{"formula": "the reaction Ru(PhEt)* + O* → Ru(cyclo[C(CH2CH2)CHCHCHCHCH])* + OH* on Ru(10-15)", "case": "PhEt: ethylbenzene", "xc": "harmonic transition-state theory on RPBE//rev-vdW-DF2", "log10(k_f/s⁻¹) at 200 °C, per site at unit coverages": -7.7, "log10(k_f/s⁻¹) at 300 °C, per site at unit coverages": -4.2, "log10(k_f/s⁻¹) at 400 °C, per site at unit coverages": -1.7, "lg(k_rev/s⁻¹) at 300 °C, site-normalised, unit coverages": -4.3}
{"formula": "dissociation step *BHN(CH3)2 → *N(CH3)2 + *BH on the (321) facet of Mo", "xc": "harmonic transition-state theory on optB88-vdW//rev-vdW-DF2", "remark": "the same calculation in rev-vdW-DF2 missed its lab check on barriers", "decadic logarithm of the forward rate coefficient in s⁻¹ at 200 °C": 5.0, "decadic logarithm of the forward rate coefficient in s⁻¹ at 300 °C": 6.6, "decadic logarithm of the forward rate coefficient in s⁻¹ at 400 °C": 7.6, "lg(k_rev/s⁻¹) at 300 °C, site-normalised, unit coverages": 3.0}
{"formula": "reaction Rh(MeCp)(chd)* → Rh(chd)* + (MeCp)* on Rh(211)", "case": "chd: 1,3-cyclohexadiene", "xc": "harmonic transition-state theory on rev-vdW-DF2", "remark": "this method missed its lab check on barriers; no saddle, as the path falls straight to the products", "decadic logarithm of the forward rate coefficient in s⁻¹ at 200 °C": 12.2, "decadic logarithm of the forward rate coefficient in s⁻¹ at 300 °C": 12.4, "decadic logarithm of the forward rate coefficient in s⁻¹ at 400 °C": 12.5, "lg(k_rev/s⁻¹) at 300 °C, site-normalised, unit coverages": -5.3, "log10 of the reactive uptake coefficient per gas-surface collision at T = 300 °C": 0.0}
{"formula": "dissociation of adsorbed CH3OH into adsorbed CH2OH and H on Ir(111)", "xc": "harmonic transition-state theory on r2SCAN+rVV10//rev-vdW-DF2", "remark": "the same calculation in rev-vdW-DF2 missed its lab check on barriers", "decadic logarithm of the forward rate coefficient in s⁻¹ at 200 °C": 6.5, "decadic logarithm of the forward rate coefficient in s⁻¹ at 300 °C": 7.7, "decadic logarithm of the forward rate coefficient in s⁻¹ at 400 °C": 8.5, "lg(k_rev/s⁻¹) at 300 °C, site-normalised, unit coverages": 4.8, "log10 of the reactive uptake coefficient per gas-surface collision at T = 300 °C": -1.3}